bare Mo(110) as against amorphous HfO2 with 6.7 × 10¹⁴ OH/cm², initial uptake of tetrakis(dimethylamido)hafnium after the inhibitor pyridine (100 Pa; a full layer wherever it stays), precursor at 10 Pa / transition-state theory on optB88-vdW//r²SCAN+rVV10 (no better than guessing on published processes) (remark: r2SCAN+rVV10 missed its lab check on sticking probabilities; first steps on ideal surfaces, not a film's selectivity; one patch of a glass that a learned potential made; this approach missed its lab check on selectivity) / log10 uptake rate on Mo(110) minus log10 uptake rate on HfO2 at 150 °C -25.1 / log10 uptake rate on Mo(110) minus log10 uptake rate on HfO2 at 250 °C -22.3 / log10 uptake rate on Mo(110) minus log10 uptake rate on HfO2 at 350 °C -20.3